Within DD-RSH-CAM, boron on the selenium site in chalcopyrite CuBSe2 (#122) (remark: further charges may be stable) is found to have a charge-state transition level (0/1−) referenced to the VBM of 0.71 eV, a charge-state transition level (0/1−) under the CBM of 1.94 eV, a charge-state transition level (1−/3−) referenced to the VBM of 1.95 eV and a charge-state transition level (1−/3−) under the CBM of 0.70 eV.
Within r2SCAN with HSE06 band edges, Mn on Pt's site in Bi2Pt2O7 (Fd-3m) (remark: further charges may be stable) is found to have a charge-state transition level (0/1−) referenced to the VBM of 1.19 eV, a charge-state transition level (0/1−) under the CBM of 0.90 eV, a charge-state transition level (1−/2−) referenced to the VBM of 1.44 eV and a charge-state transition level (1−/2−) under the CBM of 0.65 eV.
Within r2SCAN, manganese at the tin position in ZnSnO3 glass (mean over sites) (remark: the same calculation in HSE06 failed its lab check; a learned potential made the glass) is found to have a charge-state transition level (0/1−) referenced to the VBM of 1.12 eV and a charge-state transition level (1−/2−) referenced to the VBM of 2.46 eV.
Co on Cu's site in Cu2HgSiTe3S (Cm) was studied in HSE06, where its charge-state transition level (1+/0) referenced to the VBM equals 0.40 eV and its charge-state transition level (1+/0) under the CBM equals 0.38 eV.
Within HSE06, fluorine at the sulfur position in rhombohedral tungsten(IV) sulfide (site 3a at 0 0 0.42) is found to have a charge-state transition level (1+/0) referenced to the VBM of 0.73 eV, a charge-state transition level (1+/0) under the CBM of 0.88 eV, a charge-state transition level (0/1−) referenced to the VBM of 1.31 eV and a charge-state transition level (0/1−) under the CBM of 0.30 eV.
Within HSE06, fluorine at the sulfur position in W2SeS3 (#6) (site 1b at -0.0 0.5 0.75) is found to have a charge-state transition level (1+/0) referenced to the VBM of 0.76 eV, a charge-state transition level (1+/0) under the CBM of 0.78 eV, a charge-state transition level (0/1−) referenced to the VBM of 1.36 eV and a charge-state transition level (0/1−) under the CBM of 0.18 eV.
Within HSE06, antimony at the selenium position in CuAuSe4 (#11) (site 4f at 0.1 0.5 0.31) is found to have a charge-state transition level (0/1−) referenced to the VBM of 0.32 eV and a charge-state transition level (0/1−) under the CBM of 0.16 eV.
Within DD-RSH-CAM, Se vacancy in alpha-SnSe (Pnma) (remark: further charges may be stable) is found to have a charge-state transition level (2+/0) referenced to the VBM of 0.57 eV and a charge-state transition level (2+/0) under the CBM of 0.40 eV.
Aluminum at the silicon position in sanbornite (barium disilicate) was studied in HSE06 (remark: further charges may be stable), where its charge-state transition level (1+/0) referenced to the VBM equals 0.35 eV and its charge-state transition level (1+/0) under the CBM equals 6.26 eV.
Within HSE06, an arsenic vacancy in NaW2O5(AsO4) (#19) is found to have a charge-state transition level (1+/0) referenced to the VBM of 1.09 eV, a charge-state transition level (1+/0) under the CBM of 2.13 eV, a charge-state transition level (0/1−) referenced to the VBM of 1.70 eV and a charge-state transition level (0/1−) under the CBM of 1.52 eV.
F on S's site in Nd2Ti2O5S2 (I4/mmm) was studied in r2SCAN with HSE06 band edges (remark: further charges may be stable; 4f levels left out), where its charge-state transition level (1+/0) referenced to the VBM equals 2.02 eV.
Within r2SCAN with HSE06 band edges, a lanthanum vacancy in La4Al2O9 (#14) (site 4e at 0.17 0.63 0.57) (remark: further charges may be stable) is found to have a charge-state transition level (3+/2+) referenced to the VBM of 0.47 eV and a charge-state transition level (3+/2+) under the CBM of 5.24 eV.
Within r2SCAN with HSE06 band edges, manganese at the vanadium position in AlV3O9 (#15) (site 4e at 0 0.49 0.25) (remark: further charges may be stable) is found to have a charge-state transition level (2+/1+) referenced to the VBM of 0.60 eV, a charge-state transition level (2+/1+) under the CBM of 3.30 eV, a charge-state transition level (1+/0) referenced to the VBM of 1.34 eV, a charge-state transition level (1+/0) under the CBM of 2.56 eV, a charge-state transition level (0/1−) referenced to the VBM of 2.91 eV and a charge-state transition level (0/1−) under the CBM of 0.98 eV.
Carbon at the oxygen position in cubic scandium sesquioxide (#206) was studied in r2SCAN with HSE06 band edges, where its charge-state transition level (4+/2+) referenced to the VBM equals 2.58 eV and its charge-state transition level (4+/2+) under the CBM equals 3.11 eV.
An antimony self-interstitial in zincblende gallium(III) antimonide was studied in HSE06, where its charge-state transition level (1+/0) referenced to the VBM equals 0.22 eV, its charge-state transition level (1+/0) under the CBM equals 0.66 eV, its charge-state transition level (0/1−) referenced to the VBM equals 0.78 eV and its charge-state transition level (0/1−) under the CBM equals 0.10 eV.
Sb vacancy in In2AlSb3 (I-4m2) (site 2c at 0 0.5 0.25) was studied in HSE06, where its charge-state transition level (1+/1−) referenced to the VBM equals 0.45 eV and its charge-state transition level (1+/1−) under the CBM equals 0.49 eV.
Nitrogen on the fluorine site in Y(CN2)F (#11) was studied in r2SCAN with HSE06 band edges, where its charge-state transition level (2+/1+) referenced to the VBM equals 0.16 eV.
Interstitial S in KHfS2F (P21/m) was studied in r2SCAN with HSE06 band edges, where its charge-state transition level (2+/0) referenced to the VBM equals 0.39 eV, its charge-state transition level (0/1−) under the CBM equals 0.07 eV and its charge-state transition level (1−/2−) under the CBM equals 0.06 eV.
Within HSE06, beryllium at the boron position in Rb2SbB3O8 (#14) (site 4e at 0.1 0.17 0.71) (remark: further charges may be stable) is found to have a charge-state transition level (1+/0) referenced to the VBM of 0.55 eV and a charge-state transition level (1+/0) under the CBM of 5.12 eV.
An aluminum vacancy neighboring fluorine at the oxygen position in rhombohedral lanthanum aluminium oxide was studied in HSE06 (remark: the host may rearrange around F_O–v_Al(+1); a level of F_O–v_Al may be missing), where its charge-state transition level (1+/2−) referenced to the VBM equals 1.05 eV and its charge-state transition level (1+/2−) under the CBM equals 4.42 eV.
Within r2SCAN with HSE06 band edges, copper at the magnesium position in magnesium monoxide (#225) is found to have a charge-state transition level (2+/1+) referenced to the VBM of 0.09 eV.
Interstitial W in monoclinic WO3 (P21/c) was studied in r2SCAN with HSE06 band edges (remark: further charges may be stable), where its charge-state transition level (3+/2+) referenced to the VBM equals 2.86 eV, its charge-state transition level (3+/2+) under the CBM equals 0.04 eV, its charge-state transition level (2+/1+) referenced to the VBM equals 2.88 eV, its charge-state transition level (2+/1+) under the CBM equals 0.02 eV, its charge-state transition level (1+/0) referenced to the VBM equals 2.90 eV and its charge-state transition level (1+/0) under the CBM equals 0.00 eV.
Carbon at the oxygen position in Zn2GaO2N (#36) was studied in r2SCAN with HSE06 band edges, where its charge-state transition level (4+/2+) referenced to the VBM equals 0.76 eV and its charge-state transition level (4+/2+) under the CBM equals 1.88 eV.
Within HSE06, a boron self-interstitial in CuBS2 (#122) (remark: further charges may be stable) is found to have a charge-state transition level (1+/1−) referenced to the VBM of 1.61 eV and a charge-state transition level (1+/1−) under the CBM of 1.16 eV.
Within r2SCAN with HSE06 band edges, tungsten at the tantalum position in Ca4Ta2O9 (#14) (site 4e at 0.33 0.51 0.16) (remark: further charges may be stable) is found to have a charge-state transition level (1+/0) referenced to the VBM of 4.24 eV, a charge-state transition level (1+/0) under the CBM of 1.34 eV, a charge-state transition level (0/1−) referenced to the VBM of 4.73 eV, a charge-state transition level (0/1−) under the CBM of 0.85 eV, a charge-state transition level (1−/2−) referenced to the VBM of 5.08 eV and a charge-state transition level (1−/2−) under the CBM of 0.50 eV.
Titanium at the aluminum position in YAlF6 (#225) was studied in r2SCAN with HSE06 band edges, where its charge-state transition level (1+/0) referenced to the VBM equals 5.68 eV, its charge-state transition level (1+/0) under the CBM equals 3.88 eV, its charge-state transition level (0/1−) referenced to the VBM equals 8.42 eV and its charge-state transition level (0/1−) under the CBM equals 1.14 eV.
Within HSE06, interstitial Si in Li2MgSi (P-43m) (remark: further charges may be stable) is found to have a charge-state transition level (1+/0) referenced to the VBM of 0.02 eV and a charge-state transition level (1+/0) under the CBM of 0.48 eV.
A hydrogen vacancy in lead hydroxide iodide (#62) was studied in HSE06, where its charge-state transition level (1+/1−) referenced to the VBM equals 0.64 eV and its charge-state transition level (1+/1−) under the CBM equals 3.04 eV.
Aluminum at the germanium position in Sn3GeO8 (#71) was studied in DD-RSH-CAM (remark: further charges may be stable), where its charge-state transition level (1+/0) referenced to the VBM equals 1.60 eV and its charge-state transition level (1+/0) under the CBM equals 2.60 eV.
Ca on Zr's site next to N on O's site in monoclinic ZrO2 (P21/c) was studied in r2SCAN (remark: the host may rearrange around Ca_Zr–N_O(0)), where its charge-state transition level (1+/0) referenced to the VBM equals 1.41 eV.
Within r2SCAN with HSE06 band edges, interstitial Ga in Mg2GaPN4 (Pmn21) is found to have a charge-state transition level (3+/1+) referenced to the VBM of 2.13 eV and a charge-state transition level (3+/1+) under the CBM of 1.92 eV.
A hydrogen interstitial in In3AlSb4 (#215) was studied in DD-RSH-CAM, where its charge-state transition level (1+/1−) referenced to the VBM equals 0.49 eV and its charge-state transition level (1+/1−) under the CBM equals 0.43 eV.